compound; space group; theory; remark; formation energy referenced to the Cmc21 phases of Ti2N2O and Ti2N2S [meV/atom]
Ti4N4SO; Cm; r²SCAN+D3(BJ); doubtful: it includes the strain energy of another functional's geometry; -1.910